## CoO9Sb2Sr3 [C2/m]
r2SCAN+U+rVV10 results
density: 6.19 g/cm³
energy above competing phases: -23 meV/atom

## Mg3CdSe4 [P-43m]
Boltzmann equation in r2SCAN+rVV10 results
share of the lattice thermal conductivity that is tunnelling between modes at 300 K by the Boltzmann equation in r2SCAN: 1.50 %
ratio of the best direction's lattice thermal conductivity to the worst's at 300 K by the Boltzmann equation in r2SCAN: 1.00
lattice thermal conductivity in r2SCAN with dispersion forces at 300 K in the worst direction: 8.50 W/(m K)
mean width of the phonons, as a share of their frequency, at 300 K by the Boltzmann equation in r2SCAN: 0.84 %
mean lattice thermal conductivity at 300 K by the Boltzmann equation in r2SCAN: 8.50 W/(m K)

## CuGePS [Pca21]
r2SCAN+rVV10 results
density: 4.46 g/cm³
energy above competing phases: 8 meV/atom
cohesive energy: 3.99 eV/atom

## AgNaO [I4/mmm]
r2SCAN+rVV10 results
density: 4.86 g/cm³
energy above competing phases: -16 meV/atom
cohesive energy: 3.28 eV/atom

## SiTi2 [I4/mmm]
r²SCAN results
magnetic moment: 0.0 μB/atom

## CTiZr [Imma]
r2SCAN, from the optical spectrum results
plasma energy of the free electrons: 2.07 eV

## ClHOZn [P6_3mc]
r2SCAN+D3 results
strength of the strongest infrared line: 535 km/mol per formula unit
strength per volume of all the infrared lines: 32.41 km/mol per Å³
share of the strongest infrared line in the strength of all: 33 %
highest vibration at Γ, without the longitudinal shift: 3705 cm⁻¹

## AlMgSn [I4/mmm]
r²SCAN results
magnetic moment: 0.0 μB/atom

## Ca2P3Pt7Sc [I-4m2], element: P
r2SCAN, harmonic results
lowest optical phonon at Γ (negative if imaginary) by r2SCAN: 50 cm⁻¹
highest phonon at Γ without the LO shift by r2SCAN: 417 cm⁻¹
lowest phonon among the waves that double the cell (negative if imaginary) by r2SCAN: 23 cm⁻¹
most imaginary phonon (negative, or 0 if there is none) by r2SCAN: 0 cm⁻¹
top of the phonon spectrum by r2SCAN: 417 cm⁻¹
mean phonon frequency by r2SCAN: 181 cm⁻¹

## spinel LiO4Ti2 [Fd-3m]
Meep, on r2SCAN results
wire-grid extinction ratio at 248 nm: 13.9 dB
wire-grid transmittance at 248 nm: 60 %

## AgNa2P [Cmcm]
Boltzmann equation in r2SCAN results
share of the lattice thermal conductivity that is tunnelling between modes at 300 K by the Boltzmann equation in r2SCAN: 12.54 %
ratio of the best direction's lattice thermal conductivity to the worst's at 300 K by the Boltzmann equation in r2SCAN: 1.31
lattice thermal conductivity in its worst direction at 300 K by the Boltzmann equation in r2SCAN: 1.49 W/(m K)
mean width of the phonons, as a share of their frequency, at 300 K by the Boltzmann equation in r2SCAN: 4.51 %
mean lattice thermal conductivity at 300 K by the Boltzmann equation in r2SCAN: 1.66 W/(m K)

## Fe17Mn12 [I-43m]
r²SCAN results
density: 7.44 g/cm³
energy above competing phases: 180 meV/atom
cohesive energy: 3.89 eV/atom
states at Fermi level: 0.75 per eV per atom

## clinopyroxene Ge2InNaO6
r2SCAN+rVV10 results
formation energy: -2.0 eV/atom

## Br5Cs2Sb [I4mm]
r2SCANh results
magnetic moment: 0.0 μB/atom

## Be4Te3Se [P-4m2]
r²SCAN results
lattice thermal conductivity in its best direction at 300 K by the Boltzmann equation in r2SCAN: 44.29 W/(m K)

## AuNa2Sb [Cmcm]
AMSET without the carriers' screening of phonons (r2SCAN's bands fitted to HSE06's, with spin-orbit coupling) results
mobility of electrons at 600 K by AMSET: 78 cm²/(V s)
peak power factor with electrons at 600 K by AMSET: 16.3 μW/(cm K²)
Seebeck coefficient with 10¹⁹ electrons per cm³ at 600 K by AMSET: -295 μV/K
peak figure of merit with electrons at 600 K for an assumed lattice: 0.62
mobility of electrons at 600 K by AMSET along the second-best axis: 30 cm²/(V s)
rate at which polar phonons scatter electrons in the pure crystal at 600 K: 90.2 per ps

## BaGePt [P2_13]
r²SCAN results
shear modulus: 25 GPa
Young's modulus: 67 GPa

## La2Rh6B [Fm-3m], (111) surface
r²SCAN results
work function: 3.6 eV

## Ca2Sb2O7 [Fd-3m]
r2SCAN+rVV10 results
formation energy: -2.4 eV/atom

## AlLuO3 perovskite, temperature: 300, mass of: Lu, mass: 88.9
Boltzmann equation in r2SCAN, with Lu's mass set to 88.9 results
share of the lattice thermal conductivity that is tunnelling between modes at 300 K by the Boltzmann equation in r2SCAN, with one element's mass changed: 4.73 %
share of the heat-carrying phonons' scattering that is by four-phonon collisions at 300 K by the Boltzmann equation in r2SCAN, with one element's mass changed: 3.9 %
free path beyond which half of the heat is carried at 300 K by the Boltzmann equation in r2SCAN, with one element's mass changed: 74.3 nm
lattice thermal conductivity along a at 300 K by the Boltzmann equation in r2SCAN, with one element's mass changed: 10.74 W/(m K)
lattice thermal conductivity along b at 300 K by the Boltzmann equation in r2SCAN, with one element's mass changed: 12.22 W/(m K)
lattice thermal conductivity along c at 300 K by the Boltzmann equation in r2SCAN, with one element's mass changed: 11.95 W/(m K)

## OSTh [P4/nmm]
r²SCAN results
formation energy: -3.4 eV/atom

## Al2GaP3 [Cc]
r²SCAN results
electron-phonon coupling λ with 0.1 electrons per atom in r2SCAN: 0.38
logarithmic mean energy of the phonons that couple with 0.1 electrons per atom in r2SCAN: 20.3 meV
superconducting temperature by anisotropic theory with 0.1 electrons per atom in r2SCAN: 0.6 K
superconducting temperature with 0.1 electrons per atom in r2SCAN: 0.6 K

## Ag2GeMgSe4 [Pc]
r2SCANh results
electronic permittivity: 6.19
lowest optical vibration at Γ: 27 cm⁻¹
highest vibration at Γ, with the longitudinal shift: 311 cm⁻¹

## InNb3O9 [Cc]
r²SCAN results
density: 5.57 g/cm³
energy above competing phases: 33 meV/atom
cohesive energy: 6.32 eV/atom

## BeCd2O3 [Cmc2_1]
HSE results
calculated least direct gap: 2.41 eV
calculated band gap with spin-orbit coupling: 2.19 eV
density: 6.47 g/cm³
energy above competing phases: 60 meV/atom

## Pd3Se8Ta2 [Pbam]
r²SCAN results
magnetic moment: 0.0 μB/atom

## PdAg2S [Cmcm]
r²SCAN results
volume: 17 Å³/atom

## MnO6SrTe [P312]
r2SCAN+U results
volume: 13 Å³/atom

## TiW4 [C2/m], (510) surface
r²SCAN results
surface energy: 3.2 J/m2

## Cs2TiI6 [Fm-3m]
r2SCAN+rVV10 results
formation energy: -1.3 eV/atom

## Nb3C2 [Fddd]
r2SCAN+rVV10 results
magnetic moment: 0.0 μB/atom

## chalcopyrite As2CdSn, temperature: 300
HSE results
lattice thermal conductivity along c at 300 K by the Boltzmann equation in HSE06: 9.34 W/(m K)
lab value: thermal conductivity = 4 W/(m K) (chalcopyrite, 300 K)